CoCu [P2/m] by PBEsol => net magnetic moment 0.78 μB/atom